| compound | case | theory | remark | result |
|---|---|---|---|---|
| 4H-silicon carbide | complex formed by a substitutional vanadium impurity at the Si site and a substitutional Sc impurity at the Si site, 4H polytype, charge +1, spin 1/2, on the quasi-cubic site of Si and the quasi-cubic site of Si, about C1 symmetry, nucleus: C with 4 Si at 1.90 to 1.95 Å and 1 Sc at 2.94 Å, 3.17 Å from the atom with the most spin | DD-PBE0 on HSE06 geometries | - | isotropic ¹³C hyperfine coupling a 5.02 MHz; axial ¹³C hyperfine coupling b (A∥ = a + 2b) 3.48 MHz; net spin on the atom (in its Voronoi cell) 0.030 electrons |
| diamond (carbon) | H(i)–Mg(C) pair, charge 0, spin 1/2, about Cs symmetry, nucleus: C with 4 C at 1.47 to 1.56 Å, 1.47 Å from the atom with the most spin, mean of 2 alike | r2SCAN on HSE06 geometries | in a test radical the isotropic part was over 25% off the all-electron value | isotropic ¹³C hyperfine coupling a -9.98 MHz; axial ¹³C hyperfine coupling b (A∥ = a + 2b) 2.25 MHz |